Calculations on zinc-blende-type GaN alloyed with Mg and Ti at cation fractions of 16.7% and 16.7%, respectively (stress-free, Ga32Mg8Ti8N48 SQS supercell, one configuration) with r²SCAN+rVV10 yield a volume per cation site of 23.37 Å³.
With r²SCAN+rVV10, we obtain for tantalum- and nitrogen-doped HfO2 in the nonpolar Pbcn o-phase (3.12% of cation sites and 1.56% of anion sites, respectively) (stress-free, Hf31TaO63N SQS supercell, one configuration) a volume per cation site of 36.37 Å³.
Calculations on polar orthorhombic (Pca21) HfO2 with Si on 6.25% of the cation sites ((111) film at +2% biaxial strain, one quasi-random Hf30Si2O64 cell) with r²SCAN+rVV10 (remark: the polar phase is strongly distorted) yield a volume per cation site of 33.62 Å³, a mean polar displacement of the anions from their fluorite sites of 0.180 Å and a mean in-plane stress (positive if tensile) of 4.0 GPa.
Calculations on cation-deficient rocksalt AlN with 6.25% Hf and 2.08% compensating vacancies on the cation sublattice (stress-free, Al44Hf3N48 SQS supercell, one configuration) with r²SCAN+rVV10 yield a volume per cation site of 17.00 Å³.